Simulation summary

SevenNet-0 (machine-learned potential) run on NiGe4 in P3121, -1% biaxial strain in the (0001) plane finished: total energy per atom referenced to zero strain = 0.719 meV/atom, average in-plane stress (tensile positive) = -0.690 GPa